First-principles data

* 4H-carborundum (P63mc, no. 186), aluminum incorporated on the carbon sublattice (Al_{C}), 4H, Al_C(h), off-center and interstitial-plus-vacancy-like, charge +4, 1 unpaired electron, [Al_C] = 1e20 cm⁻³, free-carrier scattering not included: r2SCAN + T-matrix and Boltzmann transport (remark: this method missed its lab check on dopants that give free carriers; the defect's scattering is probably a little low; leaves out scattering by the defect's spin or reorientation; rough, as its electronic state depends on the k-points) mean phonon-defect scattering rate τ⁻¹ at 2 THz from the force-constant perturbation VK alone 2.0 ns⁻¹, mean phonon-defect scattering rate τ⁻¹ at 3 THz from the force-constant perturbation VK alone 15 ns⁻¹, mean phonon-defect scattering rate τ⁻¹ at 4 THz from the force-constant perturbation VK alone 85 ns⁻¹, mean phonon-defect scattering rate τ⁻¹ at 6 THz from the force-constant perturbation VK alone 360 ns⁻¹, mean phonon-defect scattering rate τ⁻¹ at 8 THz from the force-constant perturbation VK alone 190 ns⁻¹, mean phonon-defect scattering rate τ⁻¹ at 12 THz from the force-constant perturbation VK alone 200 ns⁻¹